Calculations on a two-dimensional (2D) nanosheet of ordered W$_{0.5}$Mo$_{0.5}$Te$_2$ (space group C2/m) (1-layer) with r2SCAN yield an ionization energy of 4.9 eV.
With r2SCAN, we obtain for the wurtzite MgTe (11$\bar{2}$0) surface (6.8 Å thick film) an ionization energy of 6.1 eV.